DFT results

1. GeMg₄O₈Si (space group #156), silver substitutional on magnesium (site 2 of 2), doped with 12.5% silver: r2SCAN net spin moment of the cell 0.999 μB, largest spin moment on one atom 0.481 μB
2. GeSb₂Te₄ (space group #160), 2D sheet, thickness 1 layer: rev-vdW-DF2 (remark: doubtful) ionization potential 4.8 eV